Within DFT-r2SCAN, rhombohedral GaBP2 (R3m, no. 160) is found to have a magnetic moment per atom of 0.00 μ_B/atom.
Within DFT-r2SCAN, Na2(N3)Cl (C2/m) is found to have a magnetic moment per atom of 0.00 μ_B/atom.
Within DFT-r2SCAN, tetragonal barium perrhenate (I-4, no. 82) is found to have a magnetic moment per atom of 0.00 μ_B/atom.
hexagonal RbSe (P63/m, no. 176) was studied in DFT-r2SCAN, where its magnetic moment per atom equals 0.00 μ_B/atom.
Within r2SCAN+rVV10, Cs4NaBi2 (R-3m) is found to have a magnetic moment per atom of 0.00 μ_B/atom.
SbTeBr (Pnma) was studied in r2SCAN+D4, where its magnetic moment per atom equals 0.00 μ_B/atom.
Cu2ZnSnS4 (Pc) was studied in DFT-r2SCAN, where its magnetic moment per atom equals 0.00 μ_B/atom.
Within DFT-PBEsol, cubic ScNiAs (F-43m, no. 216) is found to have a magnetic moment per atom of 0.00 μ_B/atom.
Within DFT-HSE06, Ba2PdTiO6 (Fm-3m) is found to have a magnetic moment per atom of 0.00 μ_B/atom.
Ca2Al5Si (P4/mmm) was studied in DFT-PBEsol, where its magnetic moment per atom equals 0.00 μ_B/atom.
Within DFT-PBE, costibite CoSbS (Pmn21) is found to have a magnetic moment per atom of 0.00 μ_B/atom.
rhombohedral KInS2 (R-3m, no. 166) was studied in r2SCAN+rVV10, where its magnetic moment per atom equals 0.00 μ_B/atom.